First-principles data

formula	symmetry	theory	avg. Bader vol. (Mg) [Å³]	avg. Bader vol. (Hf) [Å³]	avg. Bader vol. (Zn) [Å³]
HfMg2Zn6	Immm	r2SCAN	6.3	16.2	19.8